Simulation summary

1. Bi<sub>2</sub>InSbTe<sub>6</sub> in Cm, freestanding sheet, 1L: SevenNet-l3i5 (machine-learned potential) (remark: doubtful: it includes the strain energy of another functional's geometry) heat of formation -0.22 eV/atom
2. orthorhombic YCrO<sub>3</sub>: RPBE (remark: not the ground state) magnetic moment 0.60 μ_B/atom